* MgCo6GaGe5 in #187: r²SCAN mass density 7.91 g/cm³, ΔE vs. competing phases 52 meV per atom, E_coh 4.11 eV atom⁻¹, total DOS at the Fermi energy 0.29 per eV per atom
* SrPb2 in #62: HSE06 with spin-orbit coupling HSE06 band gap including spin–orbit coupling 0.15 eV, E_inv (HSE06, negative for inverted bands) 0.57 eV, topological energy gap from the HSE06 hybrid functional 0.00 eV